We ran r2SCAN+rVV10 on tantalum dioxybromide [Cmcm] and found that its exfoliation energy is 16.0 meV/Å², its exfoliation energy is 28 meV/atom and its layer ionisation energy is 7.38 eV.
When V_{Rh} in RhGeTe3 [R-3] (growth conditions giving the lowest defect formation energy) is calculated with r2SCAN+rVV10 with HSE06 band edges (remark: further charges may be stable), the formation energy with Fermi level at valence band top (charge 0) is 1.54 eV, the formation energy with Fermi level at valence band top (charge -1) is 1.62 eV, the formation energy with Fermi level at valence band top (charge -2) is 2.13 eV and the formation energy with Fermi level at valence band top (charge -3) is 2.81 eV.
We ran r²SCAN on the (001) surface of EuSi6 [Cmcm] (ending in half a plane of Eu over Si) and found that its outer atoms move out from slab middle (Eu) is -0.29 Å.
We ran HSE on F_{O}–V_{Si} in zircon (ZrSiO4) (remark: F_O–v_Si can rearrange into a lower defect) and found that its metastable transition level above valence band (0/-1) is 2.92 eV, its metastable transition level below conduction band (0/-1) is 3.53 eV, its metastable transition level above valence band (-1/-2) is 2.52 eV, its metastable transition level below conduction band (-1/-2) is 3.93 eV, its metastable transition level above valence band (-2/-3) is 2.52 eV and its metastable transition level below conduction band (-2/-3) is 3.93 eV.
We ran r²SCAN on the (100) face of MnNi6Ge [P4/mmm] (a half layer of NiGe termination above 2 Ni) and found that its outer atoms move out from slab middle (Ni) is -0.11 Å and its outer atoms move out from slab middle (Ge) is -0.13 Å.
We ran r2SCAN+rVV10 on the (110) face of MgHg3Te4 [Pmn2_1] (MgTe termination above HgTe) and found that its tensile surface stress averaged over directions is 0.2 N/m.
We ran r2SCAN+U+rVV10 on Ni(PF6)2 [P-1] and found that its exfoliation energy is 14.9 meV/Å², its exfoliation energy is 21 meV/atom, its layer ionisation energy is 10.72 eV and its layer electron affinity is 5.59 eV.
We ran r²SCAN on the (01-12) face of 15R-zinc sulfide (a half layer of S termination above Zn, S, Zn and S, from the bulk band edges) and found that its ionization potential is 6.52 eV. As measured, ZnS (phase not stated) has an ionisation energy of 7.5 eV (photothreshold).
We ran HSE on AlHS [Pnnm] and found that its calculated layer band gap is 4.94 eV.
We ran HSE on Cl_{O}–V_{O} in alpha-alumina (remark: the host may rearrange around Cl_O–v_O(-1)) and found that its transition level above valence band (0/-1) is 7.07 eV and its transition level below conduction band (0/-1) is 1.04 eV.
When interstitial Mo in Si2ON2 [Cmc21] is calculated with r2SCAN with HSE06 band edges (remark: further charges may be stable), the emission width at 300 K (electron capture at charge +2) is 0.66 eV.
We ran HSE on F on O's site next to F on O's site in cubic Sc2O3 [Ia-3] and found that its metastable transition level above valence band (+2/+1) is 5.02 eV, its metastable transition level below conduction band (+2/+1) is 0.68 eV, its metastable transition level above valence band (+1/0) is 5.00 eV and its metastable transition level below conduction band (+1/0) is 0.70 eV.
When Ca vacancy in CaO2 [C2/c] is calculated with r2SCAN with HSE06 band edges (remark: further charges may be stable), the unpaired electrons (charge +1) is 3, the unpaired electrons (charge 0) is 2, the unpaired electrons (charge -1) is 1 and the unpaired electrons (charge -2) is 0.00.
When TlSeO2F [P21/m] is calculated with r2SCAN+rVV10, the layer electron affinity is 2.43 eV, the layer thickness between outermost nuclei is 4.95 Å, the layer spacing in the crystal is 6.81 Å and the shortest contact between layers is 3.03 Å.
When the (110) surface of Cu4SiP8 [I41/a] (ending in Cu over P, Cu and P) is calculated with r²SCAN, the work function is 5.45 eV.
We ran r2SCAN+rVV10 with HSE06 band edges on N on O's site in Sb2S6O21 [P-1] (site 2i at 0.38 0.09 0.09, in the growth that favours it most) and found that its formation energy with Fermi level at valence band top (charge +1) is 2.71 eV, its formation energy with Fermi level at valence band top (charge 0) is 3.27 eV and its formation energy with Fermi level at valence band top (charge -1) is 4.67 eV.